Simulation summary

When a vacancy of B next to a vacancy of N in BN [F-43m] (charge +2, spin 1, about C3v symmetry, nucleus: B with 4 N at 1.52 to 1.58 Å, 1.52 Å from the atom with the most spin, mean of 6 alike) is calculated with PBEsol on HSE06 geometries, the isotropic ¹¹B hyperfine coupling constant is -5.22 MHz, the dipolar hyperfine coupling T of ¹¹B (A∥ = a_iso + 2T) is 1.35 MHz and the ∫(ρ↑ − ρ↓) dV over the atom's Voronoi cell is 0.004 electrons.